1. HfAuIn in F-43m, electrons: HSE06+SOC Seebeck coefficient at 300 K and a carrier concentration of 1e+18 cm⁻³ -486 uV/K, Seebeck coefficient at 300 K and a carrier concentration of 1e+19 cm⁻³ -291 uV/K, Seebeck coefficient at 300 K and a carrier concentration of 1e+20 cm⁻³ -118 uV/K, Seebeck coefficient at 300 K and a carrier concentration of 1e+21 cm⁻³ -32 uV/K
2. Zn2Si2AsP3 in C2, holes: HSE06+SOC Seebeck coefficient at 300 K and a carrier concentration of 1e+18 cm⁻³ 431 uV/K, Seebeck coefficient at 300 K and a carrier concentration of 1e+19 cm⁻³ 252 uV/K, Seebeck coefficient at 300 K and a carrier concentration of 1e+20 cm⁻³ 131 uV/K, Seebeck coefficient at 300 K and a carrier concentration of 1e+21 cm⁻³ 53 uV/K
3. Ba2PN3 in P-1, n-type carriers: HSE06+SOC Seebeck coefficient at 300 K and a carrier concentration of 1e+18 cm⁻³ -526 uV/K, Seebeck coefficient at 300 K and a carrier concentration of 1e+19 cm⁻³ -332 uV/K, Seebeck coefficient at 300 K and a carrier concentration of 1e+20 cm⁻³ -160 uV/K, Seebeck coefficient at 300 K and a carrier concentration of 1e+21 cm⁻³ -49 uV/K
4. ZrSe2 (zirconium(IV) selenide) in P63mc, n-type carriers: HSE06+SOC Seebeck coefficient at 300 K and a carrier concentration of 1e+18 cm⁻³ -656 uV/K, Seebeck coefficient at 300 K and a carrier concentration of 1e+19 cm⁻³ -457 uV/K, Seebeck coefficient at 300 K and a carrier concentration of 1e+20 cm⁻³ -262 uV/K, Seebeck coefficient at 300 K and a carrier concentration of 1e+21 cm⁻³ -81 uV/K
5. pyrochlore scandium digermanate, n-type carriers: HSE06+SOC Seebeck coefficient at 300 K and a carrier concentration of 1e+18 cm⁻³ -710 uV/K, Seebeck coefficient at 300 K and a carrier concentration of 1e+19 cm⁻³ -512 uV/K, Seebeck coefficient at 300 K and a carrier concentration of 1e+20 cm⁻³ -315 uV/K, Seebeck coefficient at 300 K and a carrier concentration of 1e+21 cm⁻³ -135 uV/K
6. Sr3AlSb3 in Cmce, n-type carriers: HSE06+SOC Seebeck coefficient at 300 K and a carrier concentration of 1e+18 cm⁻³ -389 uV/K, Seebeck coefficient at 300 K and a carrier concentration of 1e+19 cm⁻³ -200 uV/K, Seebeck coefficient at 300 K and a carrier concentration of 1e+20 cm⁻³ -71 uV/K, Seebeck coefficient at 300 K and a carrier concentration of 1e+21 cm⁻³ -34 uV/K
7. TaON in C2/m, holes: r²SCAN+SOC Seebeck coefficient at 300 K and a carrier concentration of 1e+18 cm⁻³ 705 uV/K, Seebeck coefficient at 300 K and a carrier concentration of 1e+19 cm⁻³ 507 uV/K, Seebeck coefficient at 300 K and a carrier concentration of 1e+20 cm⁻³ 311 uV/K, Seebeck coefficient at 300 K and a carrier concentration of 1e+21 cm⁻³ 127 uV/K
8. RuC4O4 in Ibam, electrons: HSE06+SOC Seebeck coefficient at 300 K and a carrier concentration of 1e+18 cm⁻³ -702 uV/K, Seebeck coefficient at 300 K and a carrier concentration of 1e+19 cm⁻³ -504 uV/K, Seebeck coefficient at 300 K and a carrier concentration of 1e+20 cm⁻³ -310 uV/K, Seebeck coefficient at 300 K and a carrier concentration of 1e+21 cm⁻³ -137 uV/K
9. PbAs2O6 in P-31m, p-type conduction: r²SCAN+SOC Seebeck coefficient at 300 K and a carrier concentration of 1e+18 cm⁻³ 503 uV/K, Seebeck coefficient at 300 K and a carrier concentration of 1e+19 cm⁻³ 307 uV/K, Seebeck coefficient at 300 K and a carrier concentration of 1e+20 cm⁻³ 132 uV/K, Seebeck coefficient at 300 K and a carrier concentration of 1e+21 cm⁻³ 43 uV/K
10. 2H-molybdenum(IV) sulfide, p-type conduction: r²SCAN+SOC (remark: The undoped crystal's own electrons and holes change the coefficient by 10 μV/K or more up to 10¹⁸ per cm³ at 900 K, and the second set's often at heavier doping and lower temperature too. Those values hang on the gap, and on giving electrons and holes the same relaxation time. r2SCAN usually makes a gap too narrow. HSE06 gives these bands a gap of 1.42 eV) Seebeck coefficient at 300 K and a carrier concentration of 1e+18 cm⁻³ 455 uV/K, Seebeck coefficient at 300 K and a carrier concentration of 1e+19 cm⁻³ 260 uV/K, Seebeck coefficient at 300 K and a carrier concentration of 1e+20 cm⁻³ 98 uV/K, Seebeck coefficient at 300 K and a carrier concentration of 1e+21 cm⁻³ 23 uV/K
11. ordered Ge0.5Si0.5O2 in I-4, p-type conduction: HSE06+SOC (remark: The holes are so heavy that they may hop rather than move in bands, which the calculation assumes) Seebeck coefficient at 300 K and a carrier concentration of 1e+18 cm⁻³ 868 uV/K, Seebeck coefficient at 300 K and a carrier concentration of 1e+19 cm⁻³ 669 uV/K, Seebeck coefficient at 300 K and a carrier concentration of 1e+20 cm⁻³ 471 uV/K, Seebeck coefficient at 300 K and a carrier concentration of 1e+21 cm⁻³ 273 uV/K
12. SrPS4 in P-1, p-type conduction: r²SCAN+SOC Seebeck coefficient at 300 K and a carrier concentration of 1e+18 cm⁻³ 500 uV/K, Seebeck coefficient at 300 K and a carrier concentration of 1e+19 cm⁻³ 305 uV/K, Seebeck coefficient at 300 K and a carrier concentration of 1e+20 cm⁻³ 137 uV/K, Seebeck coefficient at 300 K and a carrier concentration of 1e+21 cm⁻³ 37 uV/K
13. BeSiAsP in I212121, p-type conduction: HSE06+SOC Seebeck coefficient at 300 K and a carrier concentration of 1e+18 cm⁻³ 468 uV/K, Seebeck coefficient at 300 K and a carrier concentration of 1e+19 cm⁻³ 278 uV/K, Seebeck coefficient at 300 K and a carrier concentration of 1e+20 cm⁻³ 126 uV/K, Seebeck coefficient at 300 K and a carrier concentration of 1e+21 cm⁻³ 43 uV/K
14. HfP2S6 in Fdd2, p-type conduction: r²SCAN+SOC Seebeck coefficient at 300 K and a carrier concentration of 1e+18 cm⁻³ 675 uV/K, Seebeck coefficient at 300 K and a carrier concentration of 1e+19 cm⁻³ 477 uV/K, Seebeck coefficient at 300 K and a carrier concentration of 1e+20 cm⁻³ 280 uV/K, Seebeck coefficient at 300 K and a carrier concentration of 1e+21 cm⁻³ 90 uV/K
15. CsNaS in P4/nmm, electrons: HSE06+SOC Seebeck coefficient at 300 K and a carrier concentration of 1e+18 cm⁻³ -410 uV/K, Seebeck coefficient at 300 K and a carrier concentration of 1e+19 cm⁻³ -236 uV/K, Seebeck coefficient at 300 K and a carrier concentration of 1e+20 cm⁻³ -108 uV/K, Seebeck coefficient at 300 K and a carrier concentration of 1e+21 cm⁻³ -23 uV/K
16. Ca3Sn2O7 in Cmcm, n-type carriers: HSE06+SOC Seebeck coefficient at 300 K and a carrier concentration of 1e+18 cm⁻³ -382 uV/K, Seebeck coefficient at 300 K and a carrier concentration of 1e+19 cm⁻³ -194 uV/K, Seebeck coefficient at 300 K and a carrier concentration of 1e+20 cm⁻³ -59 uV/K
17. InTe (indium(II) telluride) in R3m, p-type conduction: r²SCAN+SOC (remark: The undoped crystal's own electrons and holes change the coefficient by 10 μV/K or more up to 10¹⁸ per cm³ at 900 K, and the second set's often at heavier doping and lower temperature too. Those values hang on the gap, and on giving electrons and holes the same relaxation time. r2SCAN usually makes a gap too narrow. HSE06 gives these bands a gap of 0.90 eV) Seebeck coefficient at 300 K and a carrier concentration of 1e+18 cm⁻³ 345 uV/K, Seebeck coefficient at 300 K and a carrier concentration of 1e+19 cm⁻³ 166 uV/K, Seebeck coefficient at 300 K and a carrier concentration of 1e+20 cm⁻³ 53 uV/K
18. Li8N2Te in I41md, n-type carriers: HSE06+SOC Seebeck coefficient at 300 K and a carrier concentration of 1e+18 cm⁻³ -591 uV/K, Seebeck coefficient at 300 K and a carrier concentration of 1e+19 cm⁻³ -393 uV/K, Seebeck coefficient at 300 K and a carrier concentration of 1e+20 cm⁻³ -202 uV/K, Seebeck coefficient at 300 K and a carrier concentration of 1e+21 cm⁻³ -57 uV/K
19. ordered Hg0.8Cd0.2Te0.2Se0.8 in I-4m2, p-type conduction: r²SCAN+SOC (remark: The undoped crystal's own electrons and holes change the coefficient by 10 μV/K or more up to 10¹⁹ per cm³ at 300 K, up to 10²⁰ at 600 K and up to 10²⁰ at 900 K, and the second set's often at heavier doping and lower temperature too. Those values, of which some even have their sign reversed, hang on the gap, and on giving electrons and holes the same relaxation time. r2SCAN can close a real gap) Seebeck coefficient at 300 K and a carrier concentration of 1e+18 cm⁻³ -57 uV/K, Seebeck coefficient at 300 K and a carrier concentration of 1e+19 cm⁻³ 87 uV/K, Seebeck coefficient at 300 K and a carrier concentration of 1e+20 cm⁻³ 116 uV/K, Seebeck coefficient at 300 K and a carrier concentration of 1e+21 cm⁻³ 38 uV/K
20. Sr3GeN3 in R-3, electrons: HSE06+SOC Seebeck coefficient at 300 K and a carrier concentration of 1e+18 cm⁻³ -479 uV/K, Seebeck coefficient at 300 K and a carrier concentration of 1e+19 cm⁻³ -284 uV/K, Seebeck coefficient at 300 K and a carrier concentration of 1e+20 cm⁻³ -111 uV/K, Seebeck coefficient at 300 K and a carrier concentration of 1e+21 cm⁻³ -24 uV/K
21. Ga7AlP8 in F-43m, electrons: HSE06+SOC Seebeck coefficient at 300 K and a carrier concentration of 1e+18 cm⁻³ -520 uV/K, Seebeck coefficient at 300 K and a carrier concentration of 1e+19 cm⁻³ -323 uV/K, Seebeck coefficient at 300 K and a carrier concentration of 1e+20 cm⁻³ -137 uV/K, Seebeck coefficient at 300 K and a carrier concentration of 1e+21 cm⁻³ -43 uV/K
22. SrSnSe2 in Cm, holes: r²SCAN+SOC (remark: The undoped crystal's own electrons and holes change the coefficient by 10 μV/K or more up to 10¹⁸ per cm³ at 600 K and up to 10¹⁹ at 900 K, and the second set's often at heavier doping and lower temperature too. Those values hang on the gap, and on giving electrons and holes the same relaxation time. r2SCAN usually makes a gap too narrow. HSE06 gives these bands a gap of 0.62 eV) Seebeck coefficient at 300 K and a carrier concentration of 1e+18 cm⁻³ 326 uV/K, Seebeck coefficient at 300 K and a carrier concentration of 1e+19 cm⁻³ 140 uV/K, Seebeck coefficient at 300 K and a carrier concentration of 1e+20 cm⁻³ 49 uV/K
23. 1T-hafnium disulphide, p-type conduction: r²SCAN+SOC (remark: The undoped crystal's own electrons and holes change the coefficient by 10 μV/K or more up to 10¹⁸ per cm³ at 900 K, and the second set's often at heavier doping and lower temperature too. Those values hang on the gap, and on giving electrons and holes the same relaxation time. r2SCAN usually makes a gap too narrow. HSE06 gives these bands a gap of 1.84 eV) Seebeck coefficient at 300 K and a carrier concentration of 1e+18 cm⁻³ 581 uV/K, Seebeck coefficient at 300 K and a carrier concentration of 1e+19 cm⁻³ 382 uV/K, Seebeck coefficient at 300 K and a carrier concentration of 1e+20 cm⁻³ 185 uV/K, Seebeck coefficient at 300 K and a carrier concentration of 1e+21 cm⁻³ 47 uV/K
24. SbS2 in C2/m, electrons: HSE06+SOC Seebeck coefficient at 300 K and a carrier concentration of 1e+18 cm⁻³ -531 uV/K, Seebeck coefficient at 300 K and a carrier concentration of 1e+19 cm⁻³ -334 uV/K, Seebeck coefficient at 300 K and a carrier concentration of 1e+20 cm⁻³ -143 uV/K, Seebeck coefficient at 300 K and a carrier concentration of 1e+21 cm⁻³ -35 uV/K
25. Mg2V2O7 (magnesium pyrovanadate) in C2/c, p-type conduction: HSE06+SOC (remark: The holes are so heavy that they may hop rather than move in bands, which the calculation assumes) Seebeck coefficient at 300 K and a carrier concentration of 1e+18 cm⁻³ 748 uV/K, Seebeck coefficient at 300 K and a carrier concentration of 1e+19 cm⁻³ 550 uV/K, Seebeck coefficient at 300 K and a carrier concentration of 1e+20 cm⁻³ 353 uV/K, Seebeck coefficient at 300 K and a carrier concentration of 1e+21 cm⁻³ 164 uV/K
26. KSmTe2 in R-3m, holes: HSE06 Seebeck coefficient at 300 K and a carrier concentration of 1e+18 cm⁻³ 493 uV/K, Seebeck coefficient at 300 K and a carrier concentration of 1e+19 cm⁻³ 298 uV/K, Seebeck coefficient at 300 K and a carrier concentration of 1e+20 cm⁻³ 128 uV/K, Seebeck coefficient at 300 K and a carrier concentration of 1e+21 cm⁻³ 25 uV/K
27. SrGa2Te4 in Cccm, electrons: r²SCAN+SOC (remark: The undoped crystal's own electrons and holes change the coefficient by 10 μV/K or more up to 10¹⁸ per cm³ at 600 K and up to 10¹⁹ at 900 K, and the second set's often at heavier doping and lower temperature too. Those values hang on the gap, and on giving electrons and holes the same relaxation time. r2SCAN usually makes a gap too narrow. HSE06 gives these bands a gap of 0.85 eV) Seebeck coefficient at 300 K and a carrier concentration of 1e+18 cm⁻³ -312 uV/K, Seebeck coefficient at 300 K and a carrier concentration of 1e+19 cm⁻³ -135 uV/K, Seebeck coefficient at 300 K and a carrier concentration of 1e+20 cm⁻³ -35 uV/K
28. Na3AgO2 in Ibam, electrons: r²SCAN+SOC Seebeck coefficient at 300 K and a carrier concentration of 1e+18 cm⁻³ -447 uV/K, Seebeck coefficient at 300 K and a carrier concentration of 1e+19 cm⁻³ -253 uV/K, Seebeck coefficient at 300 K and a carrier concentration of 1e+20 cm⁻³ -91 uV/K, Seebeck coefficient at 300 K and a carrier concentration of 1e+21 cm⁻³ -22 uV/K
29. Bi3O4F in P2/c, p-type conduction: HSE06+SOC Seebeck coefficient at 300 K and a carrier concentration of 1e+18 cm⁻³ 602 uV/K, Seebeck coefficient at 300 K and a carrier concentration of 1e+19 cm⁻³ 404 uV/K, Seebeck coefficient at 300 K and a carrier concentration of 1e+20 cm⁻³ 212 uV/K, Seebeck coefficient at 300 K and a carrier concentration of 1e+21 cm⁻³ 55 uV/K
30. Sr4SbAsO in I4mm, p-type conduction: HSE06+SOC Seebeck coefficient at 300 K and a carrier concentration of 1e+18 cm⁻³ 459 uV/K, Seebeck coefficient at 300 K and a carrier concentration of 1e+19 cm⁻³ 266 uV/K, Seebeck coefficient at 300 K and a carrier concentration of 1e+20 cm⁻³ 100 uV/K, Seebeck coefficient at 300 K and a carrier concentration of 1e+21 cm⁻³ 29 uV/K
31. ZnHfO3 in R-3c, n-type carriers: HSE06+SOC Seebeck coefficient at 300 K and a carrier concentration of 1e+18 cm⁻³ -378 uV/K, Seebeck coefficient at 300 K and a carrier concentration of 1e+19 cm⁻³ -190 uV/K, Seebeck coefficient at 300 K and a carrier concentration of 1e+20 cm⁻³ -58 uV/K
32. SrMgGe2O6 in C2/c, p-type conduction: HSE06+SOC (remark: The holes are so heavy that they may hop rather than move in bands, which the calculation assumes) Seebeck coefficient at 300 K and a carrier concentration of 1e+18 cm⁻³ 772 uV/K, Seebeck coefficient at 300 K and a carrier concentration of 1e+19 cm⁻³ 573 uV/K, Seebeck coefficient at 300 K and a carrier concentration of 1e+20 cm⁻³ 375 uV/K, Seebeck coefficient at 300 K and a carrier concentration of 1e+21 cm⁻³ 174 uV/K